Simulation summary

formula; symmetry; system; functional; computed band gap [eV]
scheelite ZrGeO4; -; at p = 5 GPa; HSE06@PBE; 6.09
SrAl2S4; I422, tetragonal; +1.6% biaxial strain parallel to (110), zero out-of-plane strain; DSH; 5.77
IrPb; P6_3/mmc, hexagonal; -; HSE06; 0.00
CsRbMg2Cl6; Fm-3m; -; HSE06; 5.57